Calculated properties

Se2 W1 (space group P6_3/mmc, no. 194) (2H, (10-10)[-12-10] shear, all other stress components relaxed) was studied in r2SCAN+rVV10, where its gap between the layers (at 0% shear strain) equals 3.254 Å, its gap between the layers (at 1.4% shear strain) equals 3.254 Å, its gap between the layers (at 3.5% shear strain) equals 3.254 Å, its gap between the layers (at 7% shear strain) equals 3.250 Å, its gap between the layers (at 10.5% shear strain) equals 3.243 Å and its gap between the layers (at 14% shear strain) equals 3.237 Å.